Simulation summary

clean Mo(110), reaction Mo(NtBu)2(NMe2)2 → Mo(NtBu)(NMe2)2* + NtBu* (Mo(NtBu)2(NMe2)2 = bis(tert-butylimido)bis(dimethylamido)molybdenum) at a full inhibitor layer of ethanol (bound by EtOH → C2H5O* + ½ H2; 5.9 per nm²), less one molecule per cell,, cell footprint 1.54 nm², gas pressure set to 10 Pa by transition-state theory on r²SCAN+rVV10 (remark: not checked against measurements; a higher saddle may lie on the way; a lower path may exist; from a constrained structure, not a true saddle; the reference layer relaxed to a lower form; with estimated vibrations) -> log10 of the prefactor of the reaction from the adsorbed state in s⁻¹ at 250 °C 9.5, log10 of the first-order rate constant for reaction of the adsorbed species, in s⁻¹, at 250 °C -28.6
bixbyite In₂O₃ (Ia-3), Se incorporated on the O sublattice, defect charge of 0 by DFT-r2SCAN (remark: such values missed their lab check, which had only other elements) -> ΔEB(In 3d) w.r.t. perfect bulk (initial-state approx., 1 atom, 2.4 Å from defect center) 0.28 eV, In 3d ΔBE (initial state, defective minus perfect crystal, 2-atom average at 2.5 Å from the defect center) 0.30 eV, ΔEB(In 3d) w.r.t. perfect bulk (initial-state approx., 1 atom, 2.6 Å from defect center) 0.31 eV
Ir (Fm-3m), Ir-site Sn at the (111) ISF by DFT-r2SCAN -> Bader charge of Sn at the site nearest the fault plane 1.19 e, nearest-neighbour distance of Sn at the site closest to the fault plane 2.761 Å, Bader charge of Sn far from the fault 1.20 e, distance between Sn and its closest neighboring atom, far from the fault 2.753 Å, ΔV_rel at a site remote from the fault plane 4.8 Å^3
Si, defect pair of a substitutional Ge dopant and interstitial N, charge 0, spin 1/2, about Cs symmetry, nucleus: Si with 1 N at 1.77 Å and 4 Si at 2.33 to 2.66 Å, 2.66 Å from the atom with the most spin by DFT-HSE06 (remark: rough, as it's sensitive to the k-mesh; the isotropic part lacks core polarization) -> ²⁹Si principal hyperfine coupling constant (smallest in magnitude) -15.5 MHz, intermediate-magnitude principal value of the ²⁹Si hyperfine tensor -17.5 MHz, ²⁹Si A-tensor eigenvalue of greatest magnitude -21.7 MHz
free pair of neutral helium and palladium atoms, lowest-energy electronic solution found, head-on encounter, energy as ECM by scalar-relativistic Hartree-Fock (remark: not checked against measurements) -> internuclear separation at closest approach for E = 1000 eV 0.2727 Å, internuclear separation at closest approach for E = 3000 eV 0.1535 Å
amorphous Si3N4 with 4.3 NH2 and 4.3 NH per nm², reaction N-H* + Hf(NMe2)4 → N-Hf(NMe2)3* + HNMe2 (first ligand exchange), 1.16 nm² supercell by r²SCAN+rVV10 (remark: one patch of a glass that a learned potential made) -> zero-point correction to ETS, with the separated reactants as the zero of energy -0.10 eV
non-crystalline AlN, one Kr atom, at rest in the lowest-energy site of one cell, centered 0.85 Å from the nearest atom of the pristine glass, shortest contact Kr–Al 2.40 Å by r²SCAN+rVV10 (remark: a learned potential made the glass; bonds of the glass change) -> Bader charge on Kr -0.16 e, largest single-atom displacement of the glass network 1.82 Å, strain energy of the glass network 1.38 eV, strain energy still stored in the matrix after removal of the gas species 0.80 eV
Zn on Ge's site in free-standing monolayer GeS (puckered) by r²SCAN+rVV10 (remark: such values missed their lab check) -> charge-state transition level (0/-) referenced to the VBM 2.28 eV, charge-state transition level (0/-) under the CBM -0.30 eV, charge-state transition energy E(0/-1) on the absolute vacuum scale -3.05 eV
amorphous InGaZnO4 (cooled at 3 K/ps), Ga atom (neighbours O at 1.81, 1.88, 1.90 and 1.90 Å; nearest metal Ga at 3.08 Å; 2.2 Å from the defect) at interstitial H (charge 0; as H on metal; nearest metals Zn at 1.7 Å, Ga at 2.2 Å, Ga at 2.7 Å, In at 2.9 Å and Zn at 3.2 Å) by DFT-r2SCAN (remark: a learned potential made the glass; this method's Ga and In couplings were 30 to 70% too small in two measured radicals; the isotropic part lacks core polarization; this form is never the stable one in HSE06) -> ⁶⁹Ga isotropic hyperfine coupling constant -66.1 MHz, gallium-69 principal hyperfine value of least magnitude -63.4 MHz, ⁶⁹Ga hyperfine tensor eigenvalue of second-largest magnitude -67.2 MHz, ⁶⁹Ga hyperfine coupling Azz (largest-magnitude principal value) -67.9 MHz
bare Ru(0001), C atom (in C14H16Ru; bonded to 2 C and Ru, and to Ru of the surface) of reacted Ru(EtCp)2 (split into C14H16Ru (on Ru) and 2 × H (on Ru)), coverage 0.99 per nm² by RPBE ΔSCF on r²SCAN+rVV10 geometries (remark: not checked against measurements; other products may be lower) -> carbon 1s core-electron binding energy plus the adsorbate-free surface's work function, relative to C bonded to H, 2 C and Ru in gas-phase bis(ethylcyclopentadienyl)ruthenium(II) (1.43, 1.43 and 2.18 Å from its heavy neighbours) -0.74 eV
ferroelectric orthorhombic HfO₂, interstitial Ti, lowest-energy state along the hop path by DFT-r2SCAN (remark: not checked against measurements) -> ΔV_rel (q = +4, EF = EV) 24.0 Å^3, relaxation volume for q = +4, EF at the CBM 31.1 Å^3
TiAl₃ (I4/mmm), Li incorporated on the Ti sublattice by optB86b-vdW on r²SCAN geometries (remark: not checked against measurements) -> solution energy of Li relative to bulk Li and bulk Ti 1.49 eV